According to rev-vdW-DF2//r2SCAN+rVV10, the reaction OH* + BuSH → SBu* + H2O (BuSH = butanethiol) on OH-covered m-HfO2(-111) (terminal hydroxyls: 2.3 nm⁻², bridging hydroxyls: 2.3 nm⁻²) (simulation cell cross-section 1.31 nm²) (remark: r2SCAN+rVV10 missed its lab check on barriers; a lower path may exist) has an energy barrier with respect to the adsorbed state of 0.33 eV and an E_TS − E(separated reactants) of -0.73 eV. According to r2SCAN+rVV10, the reaction 2 CH3SO3* → C2H6SO3* + SO3* at a full inhibitor layer of methanesulfonic acid (bound by MeSO3H → CH3SO3* + ½ H2; 5.6 per nm²) on bare TiN(100) slab (simulation cell cross-section 1.78 nm²) (remark: this method missed its lab check on layers' densities and losses) has a barrier height of 3.00 eV.